PBEsol on HSE06 geometries run on α-Al2O3 (R-3c), C on Al's site next to interstitial O, charge 0, spin 1/2, about C1 symmetry, nucleus: O with 1 C at 1.20 Å, part of the defect, 1.84 Å from the atom with the most spin (remark: this charge is never the stable one) finished: ¹⁷O hyperfine coupling (Axx + Ayy + Azz)/3 = -97.6 MHz, uniaxial hyperfine constant b of the oxygen-17 nucleus (A∥ = a + 2b) = -46.6 MHz, ¹⁷O CQ = 7.53 MHz, integrated spin magnetization in the atom's Voronoi volume = 0.257 electrons
DD-PBE0 on HSE06 geometries run on monoclinic hafnium dioxide (#14), Fe_{Hf} center, charge +1, spin 5/2, about C1 symmetry, nucleus: O with 1 Fe at 2.05 Å and 3 Hf at 2.10 to 2.22 Å, 2.05 Å from the atom with the most spin finished: ¹⁷O hyperfine coupling (Axx + Ayy + Azz)/3 = -13.5 MHz, uniaxial hyperfine constant b of the oxygen-17 nucleus (A∥ = a + 2b) = -3.56 MHz, ¹⁷O CQ = -1.84 MHz, integrated spin magnetization in the atom's Voronoi volume = 0.122 electrons
r2SCAN on HSE06 geometries run on α-quartz silicon dioxide, Fe_{i} center, charge +1, spin 3/2, about C2 symmetry, nucleus: O with 2 Si at 1.64 to 1.65 Å and 1 Fe at 2.11 Å, 2.11 Å from the atom with the most spin, mean of 2 alike (remark: in a test radical the isotropic part was over 25% off the all-electron value) finished: ¹⁷O hyperfine coupling (Axx + Ayy + Azz)/3 = -7.35 MHz, uniaxial hyperfine constant b of the oxygen-17 nucleus (A∥ = a + 2b) = -1.19 MHz
PBEsol on HSE06 geometries run on α-quartz GeO2 (P3121), vacancy of O next to interstitial H, charge 0, spin 1/2, about C1 symmetry, nucleus: O with 2 Ge at 1.73 to 1.78 Å, 3.97 Å from the atom with the most spin (remark: this charge is never the stable one) finished: ¹⁷O hyperfine coupling (Axx + Ayy + Azz)/3 = -58.8 MHz, uniaxial hyperfine constant b of the oxygen-17 nucleus (A∥ = a + 2b) = -10.5 MHz, ¹⁷O CQ = -6.66 MHz, integrated spin magnetization in the atom's Voronoi volume = 0.066 electrons
DD-PBE0 on HSE06 geometries run on wurtzite zinc(II) oxide (#186), v_{Zn}-F_{O} associate, charge 0, spin 1/2, about C1 symmetry, nucleus: O with 3 Zn at 1.89 Å, 3.53 Å from the atom with the most spin finished: ¹⁷O hyperfine coupling (Axx + Ayy + Azz)/3 = -3.26 MHz, uniaxial hyperfine constant b of the oxygen-17 nucleus (A∥ = a + 2b) = -3.69 MHz, ¹⁷O CQ = 3.49 MHz, integrated spin magnetization in the atom's Voronoi volume = 0.021 electrons
HSE run on rutile TiO2 (P42/mnm), Ga on Ti's site, charge +1, spin 1, about Cs symmetry, nucleus: O with 3 Ti at 1.92 to 2.02 Å, 2.75 Å from the atom with the most spin, mean of 4 alike finished: ¹⁷O hyperfine coupling (Axx + Ayy + Azz)/3 = -1.68 MHz, uniaxial hyperfine constant b of the oxygen-17 nucleus (A∥ = a + 2b) = -1.87 MHz, ¹⁷O CQ = 1.69 MHz, asymmetry of the EFG tensor = 0.75, integrated spin magnetization in the atom's Voronoi volume = 0.019 electrons, atomic s spin population ρs (PAW sphere) = 0.001 electrons
PBEsol on HSE06 geometries run on monoclinic zirconium oxide (#14), H_{i}-F_{O} associate, charge +1, spin 1/2, on the O site with 3 Zr at a mean 2.09 Å, about C1 symmetry, nucleus: O with 4 Zr at 2.17 to 2.25 Å, 2.21 Å from the atom with the most spin (remark: this charge is never the stable one) finished: ¹⁷O hyperfine coupling (Axx + Ayy + Azz)/3 = 0.13 MHz, uniaxial hyperfine constant b of the oxygen-17 nucleus (A∥ = a + 2b) = -2.83 MHz, ¹⁷O CQ = -0.74 MHz, integrated spin magnetization in the atom's Voronoi volume = 0.037 electrons
PBEsol on HSE06 geometries run on HfSiO4 (I41/amd), vacancy of O, charge +1, spin 1/2, about Cs symmetry, nucleus: O with 1 Si at 1.61 Å and 2 Hf at 2.22 to 2.23 Å, 1.61 Å from the atom with the most spin (remark: this charge is never the stable one) finished: ¹⁷O hyperfine coupling (Axx + Ayy + Azz)/3 = -47.6 MHz, uniaxial hyperfine constant b of the oxygen-17 nucleus (A∥ = a + 2b) = -13.0 MHz, ¹⁷O CQ = 3.47 MHz, integrated spin magnetization in the atom's Voronoi volume = 0.084 electrons
PBEsol on HSE06 geometries run on ordered Hf0.5Zr0.5O2 (#7), Ge_{Hf} center, polar orthorhombic phase, Hf and Zr in alternate (001) planes, charge -1, spin 1/2, about C1 symmetry, nucleus: O with 2 Zr at 2.12 to 2.19 Å, 1 Hf at 2.20 Å and 1 Ge at 2.31 Å, 2.31 Å from the atom with the most spin (remark: this charge is never the stable one) finished: ¹⁷O hyperfine coupling (Axx + Ayy + Azz)/3 = -66.4 MHz, uniaxial hyperfine constant b of the oxygen-17 nucleus (A∥ = a + 2b) = -12.6 MHz, ¹⁷O CQ = 1.12 MHz, integrated spin magnetization in the atom's Voronoi volume = 0.093 electrons
HSE run on β-Ga2O3 (C2/m), Cr on Ga's site, charge +2, spin 1/2, on the Ga site with 4 O at a mean 1.84 Å, about Cs symmetry, nucleus: O with 1 Cr at 1.69 Å and 1 Ga at 2.14 Å, 1.69 Å from the atom with the most spin finished: ¹⁷O hyperfine coupling (Axx + Ayy + Azz)/3 = 1.67 MHz, uniaxial hyperfine constant b of the oxygen-17 nucleus (A∥ = a + 2b) = -8.80 MHz, integrated spin magnetization in the atom's Voronoi volume = -0.014 electrons, atomic s spin population ρs (PAW sphere) = -0.001 electrons, l = 1 component of the spin population in the atom's PAW sphere = -0.020 electrons
r2SCAN on HSE06 geometries run on InGaZnO4 (indium gallium zinc oxide) (#10), O_{i} center, Ga and Zn ordered in rows, charge -1, spin 1/2, about Cs symmetry, nucleus: O with 1 Ga at 1.82 Å, 1 O at 2.08 Å, 2 Zn at 2.15 to 2.17 Å and 1 In at 2.31 Å, 2.08 Å from the atom with the most spin (remark: this charge is never the stable one; the state is in doubt; in a test radical the isotropic part was over 25% off the all-electron value) finished: ¹⁷O hyperfine coupling (Axx + Ayy + Azz)/3 = -114 MHz, uniaxial hyperfine constant b of the oxygen-17 nucleus (A∥ = a + 2b) = -74.0 MHz